Simulation summary

formula  symmetry  system  method  result
Rh3Tl2S2  R-3m  r2SCAN structure  r²SCAN  areal ballistic conductance for transport normal to the (0001) plane 0.397 ×10¹⁵ S/m²; areal ballistic conductance for transport normal to the (10-10) plane 0.373 ×10¹⁵ S/m²; areal ballistic conductance for transport normal to the (11-20) plane 0.370 ×10¹⁵ S/m²; areal ballistic conductance for transport normal to the (10-11) plane 0.385 ×10¹⁵ S/m²
ZrO2 in the tetragonal P42/nmc structure with Li replacing 6.25% of the cations, charge-balanced by vacancies on 4.69% of the O sites  -  zero external stress, random alloy modelled by one Zr30Li2O61 SQS  r²SCAN+rVV10  effective coordination number of Li 4.1; average bond length of Li 2.030 Å; effective coordination number of Zr 6.7; average bond length of Zr 2.150 Å; effective coordination number of O 3.5; average bond length of O 2.148 Å